First-principles data

Hf4N2SZn (P-6m2), neutral N self-interstitial, 32-atom host supercell, chemical potentials taken from the elemental phases
functional: r2SCAN meta-GGA
formation energy: -1.02 eV

Ga3La2Pt4Sc (P-4m2), neutral antisite Ga on the Pt sublattice (site 2 of 3), 30-atom host supercell, chemical potentials taken from the elemental phases
functional: r2SCAN+SOC
formation energy: 0.91 eV

CuLa3Pd8 (Cm), neutral La vacancy defect (next to 1 Cu, 3 La and 12 Pd), 36-atom host supercell, chemical potentials taken from the elemental phases
functional: DFT (PBEsol)
formation energy: 2.85 eV

Bi2RhY (P4/nmm), neutral Y vacancy defect, 32-atom host supercell, chemical potentials taken from the elemental phases
functional: DFT (PBEsol)
remark: doubtful
formation energy: 2.94 eV

ordered Mg0.5Zn0.5Sn2O3, neutral Sn vacancy defect (site 1 of 4) in a sheet, 36-atom host supercell, chemical potentials taken from the elemental phases
functional: DFT (PBEsol)
formation energy: 2.81 eV

F5H2K2MnO (P2_1/m), neutral O vacancy defect, 44-atom host supercell, chemical potentials taken from the elemental phases
functional: r2SCAN meta-GGA
remark: not the ground state
formation energy: 3.36 eV

CrPPt5 (P4/mmm), neutral Cr vacancy defect, 28-atom host supercell, chemical potentials taken from the elemental phases
functional: SevenNet-l3i5 (machine-learned potential)
formation energy: 1.64 eV

ordered SnS0.75Se0.5Te0.75 (P3m1), neutral S vacancy defect (site 1 of 3), 36-atom host supercell, chemical potentials taken from the elemental phases
functional: DFT-LDA
remark: doubtful: it includes the strain energy of another functional's geometry
formation energy: 0.86 eV

I4Li2Mg (Cmmm), neutral antisite I on the Mg sublattice, 42-atom host supercell, chemical potentials taken from the elemental phases
functional: DFT (PBEsol)
formation energy: 4.88 eV

GaGe3Ir4Y2 (P-4m2), neutral Ir vacancy defect (site 3 of 3), 30-atom host supercell, chemical potentials taken from the elemental phases
functional: SG4
remark: doubtful: it includes the strain energy of another functional's geometry
formation energy: 1.11 eV

Ba2Ga4In3Sn (P-4m2), neutral Ga self-interstitial, 30-atom host supercell, chemical potentials taken from the elemental phases
functional: PET-OMat-S (machine-learned potential)
formation energy: 1.48 eV

Mg2SrZn9 (C2/m), neutral Zn vacancy defect (site 1 of 3), 36-atom host supercell, chemical potentials taken from the elemental phases
functional: PET-MAD-S 1.6 (machine-learned potential)
formation energy: 0.71 eV